| crystal | space group | method | remark | γ_surf [J m-2] |
|---|---|---|---|---|
| ZrTa3N4(310) surface | Pm-3m | DFT (PBEsol) | perhaps lowered by a distortion | 1.83 |